Calculated properties

Crystal & System & Theory & Remark & Result \\
\hline
In$_2$O$_3$ (Ia-3) doped on O sites at an atomic ratio F/(F + O) = 4.17% (1.9×10²¹ cm⁻³) & non-SOC calculation, ordered array of neutral impurities, host at its undoped r2SCAN lattice constants & DFT (r2SCAN) & not checked against measurements & Fermi energy measured from the bottom of the conduction band for rigid filling of the undoped host bands with as many electrons 1.691 eV; Fermi-level DOS of the undoped crystal in the rigid-band approximation (RBA) at the same electron density n 2.4e+21 per eV per cm³ \\
Bi-substituted 3C-SiC (F-43m) at a doping level of 1.8×10²¹ atoms/cm³ (3.7% of Si lattice positions) & non-SOC calculation, ordered array of neutral impurities, host at its undoped r2SCAN lattice constants & TASK on r2SCAN geometries & not checked against measurements & ε$_F$ − ε$_c$ 0.742 eV \\
bulk GaN (P63mc) in which tin occupies 6.25% of the gallium positions (impurity density 2.7×10²¹ cm⁻³) & non-SOC calculation, ordered array of neutral impurities, host at its undoped r2SCAN lattice constants & LAK on r2SCAN geometries & not checked against measurements & Fermi energy measured from the bottom of the conduction band for rigid filling of the undoped host bands with as many electrons 1.853 eV; Fermi-level DOS of the undoped crystal in the rigid-band approximation (RBA) at the same electron density n 3.6e+21 per eV per cm³ \\
Sb-doped InGaZnO$_4$ (R3m, 11.1% of Zn sites substituted, 1.4×10²¹ cm⁻³) & crystalline, separate Ga and Zn layers, periodic dopants (q = 0), undoped r2SCAN cell, w/o SOC & DFT (r2SCAN) & not checked against measurements & Fermi energy measured from the bottom of the conduction band for rigid filling of the undoped host bands with as many electrons 1.338 eV; Fermi-level DOS of the undoped crystal in the rigid-band approximation (RBA) at the same electron density n 2.1e+21 per eV per cm³ \\
bulk ZnO (P63mc) in which niobium occupies 2.78% of the zinc positions (impurity density 1.2×10²¹ cm⁻³) & periodic array of neutral dopants, at the undoped r2SCAN lattice, site symmetry m, no spin-orbit coupling & LAK on r2SCAN geometries & not checked against measurements; another form is close in energy, and other methods may prefer it & E$_F$ relative to the CB edge (undoped host, equal number of excess electrons, jellium countercharge) 1.185 eV \\
GaN (P63mc) with Se on 1.39% of the N sites (6.1×10²⁰ cm⁻³) & periodic array of neutral dopants, at the undoped r2SCAN lattice, no spin-orbit coupling & DFT (r2SCAN) & not checked against measurements & E$_F$ relative to the CB edge (undoped host, equal number of excess electrons, jellium countercharge) 0.970 eV \\
F-43m InAs containing 5.6×10²⁰ cm⁻³ of S_As defects (3.12% of As sites) & regular array of uncharged dopant atoms, r2SCAN+rVV10-optimized cell of the undoped host, spin-orbit effects omitted & LAK on r2SCAN geometries & not checked against measurements; the sampled k-points may miss some valleys & E$_F$ relative to the CB edge (undoped host, equal number of excess electrons, jellium countercharge) 1.182 eV \\
InGaZnO4 (R3m) with Ta on 25% of the Zn sites (3.1×10²¹ cm⁻³) & crystal with Ga and Zn in separate layers, periodic array of neutral dopants, at the undoped r2SCAN lattice, site symmetry m, no spin-orbit coupling & DFT (r2SCAN) & not checked against measurements; another form is close in energy, and other methods may prefer it & Fermi energy measured from the bottom of the conduction band for rigid filling of the undoped host bands with as many electrons 2.683 eV; Fermi-level DOS of the undoped crystal in the rigid-band approximation (RBA) at the same electron density n 5.6e+21 per eV per cm³ \\
tellurium-doped P6₃mc GaN with 2.08% substitution on the nitrogen sublattice (9.2×10²⁰ dopant atoms/cm³) & non-SOC calculation, ordered array of neutral impurities, host at its undoped r2SCAN lattice constants & LAK on r2SCAN geometries & not checked against measurements & Fermi energy measured from the bottom of the conduction band for rigid filling of the undoped host bands with as many electrons 1.134 eV; Fermi-level DOS of the undoped crystal in the rigid-band approximation (RBA) at the same electron density n 1.7e+21 per eV per cm³ \\
InGaZnO4 (R3m) with Ge on 11.1% of the Ga sites (1.4×10²¹ cm⁻³) & crystal with Ga and Zn in separate layers, periodic array of neutral dopants, at the undoped r2SCAN lattice, no spin-orbit coupling & TASK on r2SCAN geometries & not checked against measurements & E$_F$ relative to the CB edge (undoped host, equal number of excess electrons, jellium countercharge) 1.262 eV \\
P-4m2 phase of Si$_3$Ge with arsenic substituted for 1.56% of its germanium atoms (1.9×10²⁰ dopants per cm³) & ordered alloy, neutral dopants in a periodic supercell, undoped r2SCAN lattice parameters, without SOC & LAK on r2SCAN geometries & not checked against measurements; the sampled k-points may miss some valleys & E$_F$ relative to the CB edge (undoped host, equal number of excess electrons, jellium countercharge) 0.200 eV \\
In2O3 (Ia-3) with Ti on 3.12% of the In sites (9.5×10²⁰ cm⁻³) & periodic array of neutral dopants, site beside 6 O, at the undoped r2SCAN lattice, site symmetry 2, no spin-orbit coupling & TASK on r2SCAN geometries & not checked against measurements; another form is close in energy, and other methods may prefer it & E$_F$ relative to the CB edge (undoped host, equal number of excess electrons, jellium countercharge) 1.119 eV \\
3C polytype of SiC (F-43m) in which bismuth substitutes for 1.56% of the silicon atoms (7.6×10²⁰ dopants per cm³) & non-SOC calculation, ordered array of neutral impurities, host at its undoped r2SCAN lattice constants & HSE06 on r2SCAN geometries & not checked against measurements & E$_F$ relative to the CB edge (undoped host, equal number of excess electrons, jellium countercharge) 0.436 eV \\
N-substituted 3C-SiC (F-43m) at a doping level of 3.0×10²¹ atoms/cm³ (6.25% of C lattice positions) & non-SOC calculation, ordered array of neutral impurities, host at its undoped r2SCAN lattice constants & DFT (r2SCAN) & not checked against measurements & Fermi energy measured from the bottom of the conduction band for rigid filling of the undoped host bands with as many electrons 0.960 eV; Fermi-level DOS of the undoped crystal in the rigid-band approximation (RBA) at the same electron density n 5.6e+21 per eV per cm³ \\
SnO2 (P42/mnm) with Ta on 2.08% of the Sn sites (5.7×10²⁰ cm⁻³) & periodic array of neutral dopants, at the undoped r2SCAN lattice, no spin-orbit coupling & TASK on r2SCAN geometries & not checked against measurements & ε$_F$ − ε$_c$ 0.808 eV \\
bulk ZnO (P63mc) in which antimony occupies 6.25% of the zinc positions (impurity density 2.6×10²¹ cm⁻³) & periodic array of neutral dopants, at the undoped r2SCAN lattice, site symmetry 1, no spin-orbit coupling & LAK on r2SCAN geometries & not checked against measurements; another form is close in energy, and other methods may prefer it & Fermi energy measured from the bottom of the conduction band for rigid filling of the undoped host bands with as many electrons 1.737 eV; Fermi-level DOS of the undoped crystal in the rigid-band approximation (RBA) at the same electron density n 3.3e+21 per eV per cm³ \\
F-43m SiGe containing 8.7×10²⁰ cm⁻³ of Sb_Ge defects (3.7% of Ge sites) & ordered alloy, neutral dopants in a periodic supercell, undoped r2SCAN lattice parameters, without SOC & LAK on r2SCAN geometries & not checked against measurements & ε$_F$ − ε$_c$ 0.252 eV \\
ZnO (P63mc) with Al on 2.08% of the Zn sites (8.8×10²⁰ cm⁻³) & periodic array of neutral dopants, at the undoped r2SCAN lattice, no spin-orbit coupling & DFT (r2SCAN) & not checked against measurements & ε$_F$ − ε$_c$ 1.053 eV \\
Zr-doped InGaZnO$_4$ (R3m, 25% of Ga sites substituted, 3.1×10²¹ cm⁻³) & crystalline, separate Ga and Zn layers, periodic dopants (q = 0), undoped r2SCAN cell, w/o SOC & DFT (r2SCAN) & not checked against measurements & Fermi energy measured from the bottom of the conduction band for rigid filling of the undoped host bands with as many electrons 1.979 eV; Fermi-level DOS of the undoped crystal in the rigid-band approximation (RBA) at the same electron density n 3.4e+21 per eV per cm³ \\
F-43m SiGe containing 7.3×10²⁰ cm⁻³ of Bi_Si defects (3.12% of Si sites) & ordered alloy, neutral dopants in a periodic supercell, undoped r2SCAN lattice parameters, without SOC & HSE06 on r2SCAN geometries & not checked against measurements & Fermi energy measured from the bottom of the conduction band for rigid filling of the undoped host bands with as many electrons 0.242 eV; Fermi-level DOS of the undoped crystal in the rigid-band approximation (RBA) at the same electron density n 4.8e+21 per eV per cm³ \\
InGaZnO$_4$:F (R3m) at a doping concentration of 7.7×10²⁰ cm⁻³ (1.56% of O replaced) & crystal with Ga and Zn in separate layers, periodic array of neutral dopants, site beside 1 Ga and 3 Zn, at the undoped r2SCAN lattice, site symmetry 3m, no spin-orbit coupling & LAK on r2SCAN geometries & not checked against measurements; another form is close in energy, and other methods may prefer it & Fermi energy measured from the bottom of the conduction band for rigid filling of the undoped host bands with as many electrons 0.971 eV; Fermi-level DOS of the undoped crystal in the rigid-band approximation (RBA) at the same electron density n 1.5e+21 per eV per cm³ \\
β-phase Ga$_2$O$_3$ (C2/m) at a doping level of 1.6×10²¹ cm⁻³ (Ta substituting for 4.17% of the Ga atoms) & neutral impurity under periodic boundary conditions, site surrounded by 6 O, cell held at the undoped r2SCAN lattice, without spin-orbit coupling & LAK on r2SCAN geometries & not checked against measurements & Fermi energy measured from the bottom of the conduction band for rigid filling of the undoped host bands with as many electrons 1.339 eV; Fermi-level DOS of the undoped crystal in the rigid-band approximation (RBA) at the same electron density n 2.3e+21 per eV per cm³ \\
F-43m SiGe with [Sb_Si] = 1.5×10²¹ cm⁻³ (6.25% of Si sites) & ordered alloy, neutral dopants in a periodic supercell, undoped r2SCAN lattice parameters, without SOC & HSE06 on r2SCAN geometries & not checked against measurements; the sampled k-points may miss some valleys & E$_F$ relative to the CB edge (undoped host, equal number of excess electrons, jellium countercharge) 0.376 eV \\
Ge (Fd-3m) with Sb on 0.781% of the Ge sites (3.4×10²⁰ cm⁻³) & periodic array of neutral dopants, at the undoped r2SCAN lattice, no spin-orbit coupling, conduction band edge taken at L & HSE06 on r2SCAN geometries & not checked against measurements; the sampled k-points may miss some valleys & E$_F$ relative to the CB edge (undoped host, equal number of excess electrons, jellium countercharge) 0.295 eV \\